Relaxed structures from a DFT study of the gas-phase insertion GeH4 + SiF2 → GeH3SiHF2

They can include metastable forms and fragments. Learned potentials proposed many of the starting structures.

A free molecule (2 F, 1 Ge, 4 H and 1 Si atoms, singlet), relaxed in ωB97X-D3(BJ):
8
pbc="F F F"
F -1.436 1.384 1.057
Si -0.71 -0.033 0.921
H -0.106 -0.349 2.235
F -1.847 -1.121 0.644
Ge 0.777 0.022 -0.915
H 1.453 -1.348 -1.071
H 1.857 1.085 -0.671
H 0.011 0.36 -2.2
